Calculated properties

* monoclinic ZrO2(010) between TiN(001) electrodes, Ti atom (bonded to 5 N at 2.02 to 2.19 Å and 1 Cl at 2.54 Å; bonded to the added Cl; in the electrode's outer plane) at Cl on O's site (2.3 Å into the monoclinic ZrO2(010) from the electrode's outer plane) in a stack: PBEsol ΔSCF on r2SCAN geometries (remark: atoms' shifts narrowly missed their lab check; one small model of the interface; the stack has a lower, rebuilt form; includes a wider rearrangement of the stack; the stack's own moments are left out) Ti 2p CLS vs. the same atom with the defect absent -0.18 eV, initial-state component of the Ti 2p CLS vs. the same atom in the defect-free cell -0.19 eV, final-state relaxation contribution to the Ti 2p BE shift vs. the same atom with no defect 0.01 eV
* TiN(001)/a-Al₂O₃/TiN(001) stack, Ti atom (bonded to 1 H at 1.92 Å and 5 N at 2.04 to 2.16 Å; bonded to the added H; 1.9 Å into the electrode from the electrode's outer plane) at interstitial H (3.6 Å into the electrode from the electrode's outer plane) in a stack: r2SCAN ΔSCF (remark: atoms' shifts narrowly missed their lab check; one small model of the interface; the stack has a lower, rebuilt form) Ti 2p CLS vs. the same atom with the defect absent -0.20 eV
* β-Si₃N₄, Ti_Si-C_Si complex, charge 0, atom: Ti with 4 N at 1.88 to 1.92 Å, part of the defect: PBEsol ΔSCF on r2SCAN geometries (remark: such values missed their lab check, which had only other elements) Ti 2p XPS chemical shift vs. Ti on the Si site (q = 0) -0.02 eV
* 4H-SiC, Ti_Si-F_C complex, 4H polytype, charge -1, on the C site with 4 Si at 1.89 Å and the Si site with 4 C at 1.89 to 1.90 Å, atom: Ti with 3 C at 2.00 to 2.13 Å and 1 F at 2.04 Å, part of the defect: r2SCAN ΔSCF (remark: such values missed their lab check, which had only other elements; less sure, as charge may have moved towards the hole) Ti 2p XPS chemical shift vs. Ti on the Si site (q = 0) -1.10 eV, final-state contribution to the Ti 2p core-level shift relative to Ti on the Si site in charge state 0 -0.49 eV
* o-Hf₀.₅Zr₀.₅O₂ layer with a TiN(111) electrode on each side, Ti atom (bonded to 2 O at 1.97 to 2.16 Å, 2 N at 1.99 to 2.05 Å and 1 F at 2.22 Å; bonded to the added F; in the electrode's outer plane that the polarization points towards) at F on O's site (1.1 Å outside the electrode's outer plane that the polarization points towards) in a stack: LAK ΔSCF on r2SCAN geometries (remark: atoms' shifts narrowly missed their lab check; one small model of the interface; includes a wider rearrangement of the stack; atoms move off their sites; the stack's own moments are left out) Ti 2p CLS vs. the same atom with the defect absent -0.38 eV
* m-HfO₂, Ti_Hf-Sr_Hf complex, charge -2, atom: Ti with 6 O at 1.77 to 2.19 Å, part of the defect: HSE06 ΔSCF on r2SCAN geometries (remark: such values missed their lab check, which had only other elements) Ti 2p XPS chemical shift vs. Ti on the Hf site (q = 0) -0.65 eV
* HfSiO4 (I41/amd), B on Si's site next to Ti on Hf's site, charge -1, atom: Ti with 8 O at 2.00 to 2.65 Å, part of the defect: HSE06 ΔSCF on r2SCAN geometries (remark: such values missed their lab check, which had only other elements) Ti 2p XPS chemical shift vs. Ti on the Hf site (q = 0) -0.54 eV
* bixbyite In2O3 (Ia-3), Ti on In's site next to a vacancy of In, charge -2, on the In site with 6 O at 2.18 Å and the In site with 6 O at 2.13 to 2.23 Å, atom: Ti with 6 O at 1.82 to 2.23 Å, part of the defect: HSE06 ΔSCF on r2SCAN geometries (remark: such values missed their lab check, which had only other elements) Ti 2p XPS chemical shift vs. Ti on the In site (q = +1) -1.37 eV